Simulation summary

r2SCAN+rVV10 predicts that a shorted capacitor of wurtzite AlN (0001) between Ag(110) electrodes (8 cation planes thick, fcc Ag strained to fit the film, abrupt single-domain model, at the interface that the polarization points toward) (remark: not checked against measurements; the electrode is strained by up to 7.0%; an electrode reconstructed) has an interfacial Al–Ag contact density (Al in the film, Ag in the electrode) of 26.4 per nm², a shortest Al(film)–Ag(electrode) distance of 2.68 angstrom and a mean contact distance between the film's aluminum and the electrode's silver atoms of 2.86 angstrom.